When La3Pt3Bi4 (I-43d) is calculated with LDA (VWN), the average DOS within approximately ±0.4 eV of the Fermi level is 0.796 states/eV per atom. When a neutral Mg-on-Ca antisite in CaMg4Rh (Pmma) (24-atom cell) is calculated with r2SCAN+SOC, the average DOS within approximately ±0.4 eV of the Fermi level is 0.484 states/eV per atom. We ran r2SCAN+SOC on the neutral zirconium vacancy (site 1 of 4) in C3N4Zr7 (C2/m, #12) (42-atom supercell) and found that its average DOS within approximately ±0.4 eV of the Fermi level is 0.232 states/eV per atom. When Mg4Ag3Ga (P4/mmm) is calculated with optB86b-vdW (remark: doubtful), the average DOS within approximately ±0.4 eV of the Fermi level is 0.291 states/eV per atom. When the neutral iron vacancy (site 2 of 3) in CoFe14Pt (Pm-3m, #221) (32-atom supercell) is calculated with GAM, the average DOS within approximately ±0.4 eV of the Fermi level is 0.744 states/eV per atom, the spin polarization near the Fermi level is -64.92 %, the total spin magnetic moment of the cell is 78.87 μB and the largest on-site spin moment is 2.858 μB. We ran PBEsol on substitutional hafnium on the tantalum site (15-fold site) in AlCTa3 (Cmcm, #63) (Hf doping level: 8.33%) and found that its average DOS within approximately ±0.4 eV of the Fermi level is 0.409 states/eV per atom. We ran HSE06 on Cu7Y3Zn2 (C2/m, #12) and found that its average DOS within approximately ±0.4 eV of the Fermi level is 0.455 states/eV per atom. We ran r2SCAN on substitutional copper on the nickel site in Al3NiTa2 (R-3m, #166) (1 out of 4) and found that its average DOS within approximately ±0.4 eV of the Fermi level is 0.450 states/eV per atom. We ran MS0 on NbAuAl (P63/mmc) and found that its average DOS within approximately ±0.4 eV of the Fermi level is 0.650 states/eV per atom. We ran r2SCAN on AgAu3Sb (C2/c, #15) and found that its average DOS within approximately ±0.4 eV of the Fermi level is 0.320 states/eV per atom. We ran HSE12 on In3Sn5 (Pmmm, #47) and found that its average DOS within approximately ±0.4 eV of the Fermi level is 0.435 states/eV per atom. When a neutral zirconium-on-iridium antisite in CaIr2Zr (P4/mmm, #123) (32-atom supercell) is calculated with r2SCAN+SOC, the average DOS within approximately ±0.4 eV of the Fermi level is 0.468 states/eV per atom. We ran r2SCAN on GeSi5W3 (Fmm2, #42) and found that its average DOS within approximately ±0.4 eV of the Fermi level is 0.115 states/eV per atom. We ran PBEsol on substitutional lead on the vanadium site (7-fold site) in Se4V5 (I4/m, #87) (1 out of 15) and found that its average DOS within approximately ±0.4 eV of the Fermi level is 0.732 states/eV per atom. When a neutral ruthenium-on-scandium antisite (site 1 of 2) in AlGaRu4Sc2 (P4/mmm, #123) (32-atom supercell) is calculated with r2SCAN, the average DOS within approximately ±0.4 eV of the Fermi level is 1.016 states/eV per atom. We ran PBEsol on the neutral barium vacancy (4-fold site) in Ba5In4Mg4 (P-1, #2) (26-atom supercell) and found that its average DOS within approximately ±0.4 eV of the Fermi level is 0.807 states/eV per atom. When substitutional magnesium on the cobalt site in C15 Co2Ti (1 out of 16) is calculated with r2SCAN+rVV10, the average DOS within approximately ±0.4 eV of the Fermi level is 1.304 states/eV per atom. When substitutional copper on the aluminum site (3-fold site) in π-phase Al9FeMg3Si5 (1 out of 18) is calculated with vdW-DF3-opt1, the average DOS within approximately ±0.4 eV of the Fermi level is 0.235 states/eV per atom. When substitutional palladium on the platinum site (site 2 of 2) in IrLa3Pt2 (C2/m, #12) (1 out of 12) is calculated with HSE12s, the average DOS within approximately ±0.4 eV of the Fermi level is 0.504 states/eV per atom. When substitutional cadmium on the antimony site (5-fold site) in BiRh4Sb3Sr2 (C222, #21) (1 out of 9) is calculated with PBEsol, the average DOS within approximately ±0.4 eV of the Fermi level is 0.635 states/eV per atom. We ran PBEsol on a neutral oxygen interstitial in Al2Ca3Ga4 (C2/m, #12) (27-atom supercell) and found that its average DOS within approximately ±0.4 eV of the Fermi level is 0.320 states/eV per atom. When a neutral germanium-on-tin antisite (site 2 of 4) in Ge5Sn2 (P1, #1) (28-atom supercell) is calculated with HSE03, the average DOS within approximately ±0.4 eV of the Fermi level is 0.035 states/eV per atom. When the neutral aluminum vacancy (next to 8 Al, 2 Nb and 2 Ta) in Al9MoNbTa (Cm, #8) (36-atom supercell) is calculated with r2SCAN, the average DOS within approximately ±0.4 eV of the Fermi level is 0.221 states/eV per atom, the total spin magnetic moment of the cell is 0.000 μB and the largest on-site spin moment is 0.000 μB. When substitutional platinum on the iridium site in InIr2Sc4 (R-3m, #166) (1 out of 8) is calculated with PBEsol, the average DOS within approximately ±0.4 eV of the Fermi level is 0.612 states/eV per atom.